compound, symmetry, system, method, result, experimental value
CeRh2Au, P4/mmm, -, r2SCAN, volumetric mass density 12.94 g cm⁻³; decomposition energy ΔEd (compound minus competing phases) -30 meV atom⁻¹; cohesive energy (E_coh) 5.27 eV per atom; density of states at the Fermi level 0.65 per eV per atom, -
Hf4C3, C2/c, -, r2SCAN, volumetric mass density 12.47 g cm⁻³; decomposition energy ΔEd (compound minus competing phases) -5 meV atom⁻¹; cohesive energy (E_coh) 7.89 eV per atom; density of states at the Fermi level 0.25 per eV per atom, -
MnPd12Cu6, R-3, -, r2SCAN, volumetric mass density 10.75 g cm⁻³; decomposition energy ΔEd (compound minus competing phases) 27 meV atom⁻¹; cohesive energy (E_coh) 4.12 eV per atom; density of states at the Fermi level 0.82 per eV per atom, -
ErPdGa, Pnma, -, r2SCAN, volumetric mass density 10.01 g cm⁻³; decomposition energy ΔEd (compound minus competing phases) -40 meV atom⁻¹; density of states at the Fermi level 0.52 per eV per atom, -
iridarsenite (IrAs2), -, -, r2SCAN+rVV10, volumetric mass density 10.83 g cm⁻³; decomposition energy ΔEd (compound minus competing phases) -123 meV atom⁻¹; cohesive energy (E_coh) 5.13 eV per atom, "density 10.9 g/cm³ (iridarsenite, calculated from X-ray cell)"
Mo1 Nb1 O6 Sr2, C2/m, no spin, r2SCAN+rVV10, volumetric mass density 6.01 g cm⁻³; cohesive energy (E_coh) 6.30 eV per atom; density of states at the Fermi level 0.374 per eV per atom, -
Nb5 Rh1 Ta6, Immm, -, r2SCAN, volumetric mass density 13.03 g cm⁻³; decomposition energy ΔEd (compound minus competing phases) 19 meV atom⁻¹; cohesive energy (E_coh) 7.23 eV per atom; density of states at the Fermi level 0.93 per eV per atom, -
Hf2 Nb1 Pb1, P4_2/mmc, -, r2SCAN, volumetric mass density 12.94 g cm⁻³; decomposition energy ΔEd (compound minus competing phases) 131 meV atom⁻¹; cohesive energy (E_coh) 5.48 eV per atom; density of states at the Fermi level 1.22 per eV per atom, -
In1 Mo1 Zr2, P4/mmm, -, r2SCAN, volumetric mass density 7.98 g cm⁻³; decomposition energy ΔEd (compound minus competing phases) 9 meV atom⁻¹; cohesive energy (E_coh) 5.13 eV per atom; density of states at the Fermi level 0.55 per eV per atom, -
Cu8 Ge1, I4/mmm, -, PBEsol, volumetric mass density 9.16 g cm⁻³; decomposition energy ΔEd (compound minus competing phases) 2 meV atom⁻¹; density of states at the Fermi level 0.30 per eV per atom, -
O11 Se2 V2, P2_1/c, -, r2SCAN, volumetric mass density 3.20 g cm⁻³; decomposition energy ΔEd (compound minus competing phases) 31 meV atom⁻¹; cohesive energy (E_coh) 4.47 eV per atom, -
Br4 Ga1 Na1, Pnma, -, r2SCAN+rVV10, volumetric mass density 3.69 g cm⁻³; decomposition energy ΔEd (compound minus competing phases) -40 meV atom⁻¹; cohesive energy (E_coh) 2.93 eV per atom, -
Mn1 Pd2, Pnma, -, r2SCAN, volumetric mass density 9.98 g cm⁻³; decomposition energy ΔEd (compound minus competing phases) -14 meV atom⁻¹; cohesive energy (E_coh) 4.26 eV per atom; density of states at the Fermi level 0.20 per eV per atom, -
Mg1 O4 Sn1 Zn1, P4_322, -, r2SCAN, volumetric mass density 5.64 g cm⁻³; decomposition energy ΔEd (compound minus competing phases) -16 meV atom⁻¹; cohesive energy (E_coh) 4.68 eV per atom, -
Pb15 Se16 Sr1, Im-3m, -, r2SCAN+rVV10, volumetric mass density 7.96 g cm⁻³; decomposition energy ΔEd (compound minus competing phases) 3 meV atom⁻¹; cohesive energy (E_coh) 3.64 eV per atom, -
Bi8 Co1 O28 Si7, P1, -, r2SCAN, volumetric mass density 6.40 g cm⁻³; decomposition energy ΔEd (compound minus competing phases) 64 meV atom⁻¹; cohesive energy (E_coh) 5.17 eV per atom, -